Simulation summary

crystal; system; theory; remark; activation free energy at 80 °C (largest rise from the reactants or any earlier minimum) [kJ/mol]; common logarithm of the transition-state theory (TST) rate per bond per second in 1 molar etchant at 80 °C
aqueous cleavage of the Si-O bond of SiF2-O in the ring SiF2O(SiH2O) (a cluster model of strained SiO2) by F⁻; 3 further explicit waters, etchant at 1 mol/L, associative path; ωB97M-V/SMD//B3LYP-D4; "this method missed its lab check; the change with temperature is unreliable; rough, as its top isn't a saddle"; 48.7; 5.7